Calculated properties

amorphous SiO2 surface at a coverage of 4.1 F atoms per nm², intact adsorbed BuNH2, coverage = 0.69/nm2 by r2SCAN on r2SCAN+rVV10 geometries (remark: one small patch, and a learned potential made the glass; the surface is metastable, as it has a lower form) -> ΔE_vac relative to the adsorbate-free surface -0.60 eV